## the gas-phase abstraction TiCl4 + H → TiCl3 + HCl
transition-state theory with Eckart tunneling on r²SCAN-D4//ωB97X-D3(BJ) results
remark: not checked against measurements
log10 k at 100 °C (high-pressure limit, k in cm³ molecule⁻¹ s⁻¹): -10.3
log10 k at 200 °C (high-pressure limit, k in cm³ molecule⁻¹ s⁻¹): -10.1
log10 k at 300 °C (high-pressure limit, k in cm³ molecule⁻¹ s⁻¹): -10.0
log10 k at 400 °C (high-pressure limit, k in cm³ molecule⁻¹ s⁻¹): -9.9

## the gas-phase ion-pair formation e⁻ + Si(CF3)Cl → SiCl⁺ + CF3⁻ + e⁻
PBE0-D3(BJ)//ωB97X-D3(BJ) results
remark: not checked against measurements
0 K thermochemical threshold energy: 8.69 eV

## a-InGaZnO<sub>4</sub>, Ga atom (bonded to 4 O; 2.87 Å from the defect) at interstitial H (charge -1; as H on metal; nearest metals Ga at 1.8 Å, In at 2.0 Å, Zn at 2.3 Å, Ga at 2.9 Å and In at 3.2 Å)
r2SCAN results
remark: such values missed their lab check; a learned potential made the glass; usually not the lowest form at this charge; includes a lasting rearrangement of the glass
⁷¹Ga NMR quadrupolar coupling parameter C_Q: 16.9 MHz
asymmetry η<sub>Q</sub> of the quadrupole coupling tensor: 0.84

## S-doped Σ7 (321)[-111] symmetric tilt grain boundary of bcc Mo, interstitial solute, areal density 2.69 nm⁻²
r2SCAN results
minimum S-Mo distance: 2.35 Å
Bader charge q<sub>B</sub> of the S impurity: -1.22 e
normal expansion relative to the clean grain boundary: 0.31 Å

## a-HfO<sub>2</sub> (6.7 OH/nm²), reaction [C2H5S]* + HfCp(NMe2)3 → NMe2* + [C2H5S]Hf(C5H5)(NMe2)2 (HfCp(NMe2)3 = (cyclopentadienyl)tris(dimethylamido)hafnium) at a full inhibitor layer of ethanethiol (bound by EtSH + OH* → C2H5S* + H2O; 3.3 per nm²), less one molecule per cell,, A = 1.19 nm², P = 10 Pa
transition-state theory on rev-vdW-DF2//r²SCAN+rVV10 results
remark: not checked against measurements; a lower path may exist; from a constrained structure, not a true saddle; one patch of a glass that a learned potential made; the products lie above the transition state; the separated products may be too high; with estimated vibrations
log10 of the net rate per site in s⁻¹ at 150 °C, for this reaction in the absence of competing ones: -7.3
log10 of the net rate per site in s⁻¹ at 250 °C, for this reaction in the absence of competing ones: -7.3
log10 of the net rate per site in s⁻¹ at 350 °C, for this reaction in the absence of competing ones: -7.2

## BHCl<sub>2</sub>(ads) on Rh(111)
detailed balance with unit sticking on RPBE//rev-vdW-DF2 results
remark: the same calculation in rev-vdW-DF2 missed its lab check on binding energies
log₁₀ of the desorption rate coefficient in s⁻¹ at 200 °C: 9.9
log₁₀ of the desorption rate coefficient in s⁻¹ at 300 °C: 11.1
log₁₀ of the desorption rate coefficient in s⁻¹ at 400 °C: 11.9

## Ge–H oxidation reaction between GeF<sub>3</sub>-H and H<sub>2</sub>O<sub>2</sub> in water, explicit solvation by 3 extra waters, 1 molar etchant, oxidation in more than one elementary step
ωB97M-V/C-PCM//B3LYP-D4 results
remark: this method missed its lab check; the change with temperature is unreliable; probably too high, as this functional overestimates saddles with a long O-O bond; ωB97M-V's barriers for Ge and SiGe are far above those from measured etch rates
log10 of the pseudo-first-order Eyring rate constant per bond in s⁻¹ at 80 °C and 1 mol/L etchant: -4.0

## HCOOH* + O* -> HCOO* + OH* on Ru (10-11)
harmonic transition-state theory on RPBE//rev-vdW-DF2 results
log10 of the site-normalized forward rate constant in s⁻¹ at unit coverages, 200 °C: 13.0
log10 of the site-normalized forward rate constant in s⁻¹ at unit coverages, 300 °C: 13.1
log10 of the site-normalized forward rate constant in s⁻¹ at unit coverages, 400 °C: 13.1
log₁₀(k_−1/s⁻¹), reverse step, per site with θ = 1 for each reacting adsorbate, T = 300 °C: 5.7

## neutral Sr atom interacting with a neutral Sb atom in vacuum, lowest state found, E<sub>int</sub>/V<sub>nn</sub>, with V<sub>nn</sub> the nuclear repulsion energy
scalar-relativistic r²SCAN results
remark: not checked against measurements
ratio of the interatomic potential to the unscreened nuclear Coulomb repulsion at 1.3 Å: 0.00362
ratio of the interatomic potential to the unscreened nuclear Coulomb repulsion at 1.4 Å: 0.00270
ratio of the interatomic potential to the unscreened nuclear Coulomb repulsion at 1.5 Å: 0.00200
ratio of the interatomic potential to the unscreened nuclear Coulomb repulsion at 1.6 Å: 0.00147
ratio of the interatomic potential to the unscreened nuclear Coulomb repulsion at 1.8 Å: 0.000788
ratio of the interatomic potential to the unscreened nuclear Coulomb repulsion at 2 Å: 0.000387

## amorphous mixed oxide of indium, gallium and zinc in the atomic proportions 1:4:1, Ga atom (neighbours O at 1.81, 1.84 and 1.95 Å; nearest metal Zn at 2.95 Å; 1.67 Å from the defect) with the most spin in its sphere at an O vacancy (charge +1; the missing O was bonded to 1 In, 2 Ga and 1 Zn; nearest metals Ga at 1.7 Å, Zn at 2.0 Å, Ga at 2.3 Å, In at 2.4 Å and Ga at 3.5 Å)
LAK on r²SCAN geometries results
remark: not checked against measurements; a learned potential made the glass; the isotropic part lacks core polarization; this form is never the stable one in HSE06
isotropic hyperfine coupling a<sub>iso</sub> of gallium-69: 1772 MHz
smallest-magnitude principal value of the ⁶⁹Ga hyperfine tensor: 1696 MHz
principal ⁶⁹Ga HFCC (middle in magnitude): 1697 MHz
⁶⁹Ga hyperfine principal value (largest in magnitude): 1923 MHz

## amorphous WO3 with 4.1 OH per nm² (a model of tungsten's native oxide), reaction [C4H9O3P]H* + Ru(EtCp)2 → [C4H9O3P]Ru(EtCp)* + EtCpH (Ru(EtCp)2 = bis(ethylcyclopentadienyl)ruthenium) at a full inhibitor layer of butylphosphonic acid (bound by BuPO3H2 + OH* → PC4H10O3* + H2O; 1.4 per nm²), less one molecule per cell,, 1.46 nm² cell
r²SCAN+rVV10 results
remark: one patch of a glass that a learned potential made
transition-state H–C distance (reacting atoms): 1.46 Å
transition-state Ru–O distance (reacting atoms): 2.31 Å
transition-state O–H distance (reacting atoms): 1.16 Å
shortest reacting Ru–C bond distance in the transition-state structure, of 5: 2.17 Å
reacting ruthenium–carbon distance at the transition state, longest of 5: 3.01 Å

## charge-compensated Al/Ga co-doped polar orthorhombic ZrO<sub>2</sub> (Pca2_1) with Al on 6.25% and Ga on 6.25% of cation sites and vacancies on 3.12% of O sites, unstressed, one Zr<sub>28</sub>Al<sub>2</sub>Ga<sub>2</sub>O<sub>62</sub> special quasi-random structure, single-domain, long axis labelled 1, positive 3 along the polarization relative to the fluorite parent phase
r²SCAN+rVV10 results
remark: not checked against measurements; the polar phase is strongly distorted
elastic stiffness C<sub>11</sub>: 296 GPa
elastic stiffness C<sub>22</sub>: 366 GPa
elastic stiffness C<sub>33</sub>: 365 GPa
elastic stiffness C<sub>23</sub>: 128 GPa
elastic stiffness C<sub>13</sub>: 93 GPa
elastic stiffness C<sub>12</sub>: 119 GPa

## gas-phase dissociation Ru(allyl)Cl(CO)2⁻ → Ru(allyl)(CO)2⁻ + Cl
ωB97M-V//ωB97X-D3(BJ) results
remark: not checked against measurements
fragmentation energy at 0 K: 3.50 eV

## the gas-phase dissociative ionization e⁻ + HNC → CN⁺ + H + 2 e⁻, parent molecule: hydrogen isocyanide
PBE0-D3(BJ)//ωB97X-D3(BJ) results
0 K thermochemical threshold energy: 18.74 eV

## Si<sub>40</sub>O<sub>40</sub>N<sub>18</sub>C<sub>10</sub>H<sub>14</sub> model of amorphous SiOCN with 11 at.% hydrogen, reaction Si-N + NH3 → Si-NH2 + H-N of one molecule with one Si-N bond, at one 1.8 Å bond picked for a low transition state, with the attacked Si bonded to 1 O, 2 N and 1 C, and the leaving N to 3 Si at angles of 111° and 131° to the bond, with the molecule beside it, before it reacts
r²SCAN+rVV10 results
remark: the glass is a bond-switching model; other bonds change too
distance between the attacked Si and the leaving N: 1.81 Å
d(Si–N) between the attacked atom and the N from the molecule: 3.75 Å
separation of the migrating hydrogen from the molecule-derived nitrogen: 1.02 Å
distance of the transferred hydrogen atom from the leaving nitrogen atom: 2.59 Å

## HfO<sub>2</sub> with the monoclinic P21/c structure, Sr acceptors on 3.12% of the cation sublattice, O-site vacancies (1.56%) providing charge compensation, +1% biaxial strain relative to the polar phase's (001) plane, lowest-energy orientation for this phase, one Hf<sub>31</sub>SrO<sub>63</sub> SQS cell
r²SCAN+rVV10 results
remark: not checked against measurements
smallest pseudocubic lattice constant: 5.073 Å
intermediate pseudo-cubic cell parameter: 5.221 Å
max(a<sub>pc</sub>, b<sub>pc</sub>, c<sub>pc</sub>): 5.296 Å

## the reaction Si(CH3)(OC(CH3)(CHC(CH3)(O)))* → acac* + SiCH3* on Cu(111), acac: acetylacetonate
harmonic transition-state theory on rev-vdW-DF2 results
remark: this method missed its lab check on barriers
log10(k<sub>1</sub>/s⁻¹), forward step, T = 200 °C: 4.9
log10(k<sub>1</sub>/s⁻¹), forward step, T = 300 °C: 6.3
log10(k<sub>1</sub>/s⁻¹), forward step, T = 400 °C: 7.2
log₁₀(k_−1/s⁻¹), reverse step, per site with θ = 1 for each reacting adsorbate, T = 300 °C: 10.5

## Si dangling bond back-bonded to three O atoms near the SiO<sub>2</sub>/Si(111) interface, at a depth of 4.8 Å in amorphous SiO<sub>2</sub> from interface 2
HSE06 results
remark: one site in one model; one charge is only metastable; this method missed its lab check
defect level for the vertical transition from charge -1 to 0, measured from the silicon valence band edge: 0.64 eV
energy gained by relaxing the defect in charge state 0 from the geometry of charge state -1: 1.32 eV
ΔQ (0/-1): 2.5 amu^½ Å

## c-BN, O dopant on a N site, μ<sub>tot</sub>(q = 0) = 1 μB, μ<sub>tot</sub>(q = -1) = 0 μB
HSE06 results
remark: one charge is never the lowest (negative U); such energies were too low in their lab check
vertical electron photoionization energy of the defect in charge state -1: 2.45 eV
vertical emission energy for radiative capture of a hole by the defect in charge state -1: 3.34 eV

## gaseous CoEt(CO)3, name: tricarbonyl(ethyl)cobalt
binary-encounter-Bethe (BEB) theory on Hartree-Fock orbitals with an ωB97M-V threshold results
remark: not checked against measurements; its ionization threshold is unsure; Hartree-Fock's electronic state may differ from DFT's
k<sub>iz</sub> (Maxwellian, T<sub>e</sub> = 2 eV): 5.3e-16 m³/s
k<sub>iz</sub> (Maxwellian, T<sub>e</sub> = 3 eV): 3e-15 m³/s
k<sub>iz</sub> (Maxwellian, T<sub>e</sub> = 5 eV): 1.7e-14 m³/s
k<sub>iz</sub> (Maxwellian, T<sub>e</sub> = 10 eV): 8.9e-14 m³/s

## Ga<sub>3</sub>Zr<sub>2</sub> (Fdd2), structure optimized with r2SCAN, axes chosen so that b > a > c
r2SCAN results
Fermi velocity averaged over the Fermi surface: 4.37 ×10⁵ m/s

## gaseous SiF2Br2, name: dibromodifluorosilane
ωB97M-V//ωB97X-D3(BJ) results
Br(4p) character of the attached electron's orbital at the anion's equilibrium geometry: 41 %
Si(3s) character of the attached electron's orbital at the anion's equilibrium geometry: 30 %
Si(3p) character of the attached electron's orbital at the anion's equilibrium geometry: 18 %
F(2p) character of the attached electron's orbital at the anion's equilibrium geometry: 4 %
fraction of the relaxed anion's excess-electron orbital outside the occupied free-atom shells: 5 %
RMS orbital radius of the additional electron in the relaxed negative ion: 2.3 Å

## reaction TaO<sub>2</sub>(OH)(g) → TaO(OH)(g) + O(g)
PBE0-D3(BJ)//ωB97X-D3(BJ) results
remark: not checked against measurements
bond dissociation energy (BDE) at 0 K: 6.55 eV

## gas-phase electron-impact dissociative ionization WOCl<sub>4</sub>(OH<sub>2</sub>) + e⁻ → H<sub>2</sub>O⁺ + WOCl<sub>4</sub> + 2e⁻
PBE0-D3(BJ)//ωB97X-D3(BJ) results
remark: not checked against measurements
0 K thermochemical threshold energy: 12.97 eV

## wurtzite GaN (P6<sub>3</sub>mc), complex formed by a Mn dopant on a Ga site and a vacancy on the Ga sublattice, μ<sub>tot</sub>(q = 0) = 5 μB, μ<sub>tot</sub>(q = -1) = 4 μB
DD-r²SCAN results
remark: the spin is unsure; such values missed their lab check
reorganization energy in charge state 0, from the optimized geometry of charge state -1: 0.57 eV
Huang–Rhys S of the final charge state 0 after a vertical transition at the geometry of charge state -1: 13
energy of the effective phonon mode at charge 0, 1D configuration coordinate for the 0/-1 transition: 36 meV
reorganization energy in charge state -1, from the optimized geometry of charge state 0: 0.64 eV
Huang–Rhys S of the final charge state -1 after a vertical transition at the geometry of charge state 0: 15
energy of the effective phonon mode at charge -1, 1D configuration coordinate for the 0/-1 transition: 38 meV

## amorphous In-Ga-Zn oxide (In:Ga:Zn = 1:1:4), O atom (of a hydroxyl; neighbours Zn at 2.02 Å (which has 4 O), Zn at 2.09 Å (4 O), In at 2.27 Å (5 O); H at 0.982 Å; 0.98 Å from the defect) at an O vacancy holding two H (charge +2; as one H on metal and a hydroxyl; the missing O was bonded to 1 In and 3 Zn; nearest metals Zn at 1.9 Å, Zn at 2.0 Å, Zn at 2.4 Å, In at 2.6 Å and Ga at 3.1 Å)
LAK on r²SCAN geometries results
remark: such values missed their lab check; a learned potential made the glass
¹⁷O quadrupole coupling C_Q (eQV_zz/h): -5.73 MHz
asymmetry η<sub>Q</sub> of the quadrupole coupling tensor: 0.06

## the reaction AlH(CH3)2Cl* + RuCl3* → Ru(CH3)Cl3* + AlH(CH3)Cl* on Al-terminated RuAl(100)
optB88-vdW//rev-vdW-DF2 results
remark: the same calculation in rev-vdW-DF2 missed its lab check; a bond is so stretched that an adsorbate may be little more than its pieces; the barrier may be too low, as DFT didn't follow the whole path; a lower minimum lies just before the saddle
activation energy relative to the separately adsorbed reactants: 0.46 eV

## thermal ALD of Ir on Ir(111) from Ir(Me-amd)(CO)2, then HCOOH, doses: 10 Pa for 2 s then 100 Pa for 10 s, with 5 s purges, Me-amd: N,N'-dimethylacetamidinate
a mean-field microkinetic model on optB88-vdW//rev-vdW-DF2 (worse than guessing on published processes) results
remark: this model missed its lab check; the model has no sink for the precursor's carbon, so any that stays limits growth; unlimited, CVD-like growth from an endless supply of gas, with solid C favoured
net Ir deposition per ALD cycle at 300 °C: 58 atoms/nm²
net Ir deposition per ALD cycle at 400 °C: 400 atoms/nm²

## Si dangling bond with mixed Ge/O/Si backbonding near the interface of a HfO<sub>2</sub>/SiO<sub>2</sub> stack on Si<sub>0.75</sub>Ge<sub>0.25</sub>(001) pseudomorphic to Si, 0.6 Å into the Si0.75Ge0.25 from interface 1, the upper (001) face of Si0.75Ge0.25 against SiO2, total charge 0, reaction: Si• + HF → Si-F + H
RPBE results
remark: one path at one site in one model; the released atom ends up bonded, not free; not checked against measurements
E<sub>TS</sub> − E(DB⁰) − E(HF, gas): 1.12 eV
relative energy of the final state (zero: separated neutral dangling bond and HF gas molecule): -0.42 eV
total-energy change from separated reactants to separated products: 0.32 eV

## one Li atom on free-standing graphene with a four-atom hole (one C and its three neighbours)
HSE06+rVV10 on r²SCAN+rVV10 geometries results
remark: the same calculation in r2SCAN+rVV10 missed its lab check
binding energy at the most stable site, relative to the free atom (positive = bound): 2.89 eV
relative energy of the permeation transition state (reference: isolated atom): -2.79 eV
relative energy of the deepest site (zero: adatom on pristine sheet): -1.57 eV
energy of the penetration transition state referenced to the adatom on the pristine sheet: -1.47 eV

## gas-phase dissociative ionization e⁻ + Mo(NCMe) → Mo⁺ + MeCN + 2 e⁻, NCMe: acetonitrile
r²SCAN-D4//ωB97X-D3(BJ) results
remark: not checked against measurements
0 K thermochemical threshold energy: 8.26 eV

## wz-AlN with a cation-site Sc concentration of 25%, (0001) film, -3% biaxial strain, one Al<sub>36</sub>Sc<sub>12</sub>N<sub>48</sub> SQS, lowest-barrier unconstrained switching path found, 48 f.u.
r²SCAN+rVV10 results
remark: not checked against measurements
polarisation switching barrier: 86.6 meV per formula unit